Computed values

Within r2SCAN ΔSCF, a Ta atom (bonded to 1 O at 2.14 Å, 5 N at 2.20 to 2.40 Å and 2 Ta at 2.74 to 2.76 Å; in the electrode's outer plane) in a stack of m-HfO₂(001) between two TaN(001) contacts (remark: atoms' shifts narrowly missed their lab check; one small model of the interface; the stack has a lower, rebuilt form) is found to have a Ta 4f chemical shift with respect to TaF₅ vapour (solid's binding energy from the Fermi level, vapour's from the vacuum level) of -11.66 eV and a Ta 4f binding energy shift relative to the average peak position in the electrode interior of 0.28 eV.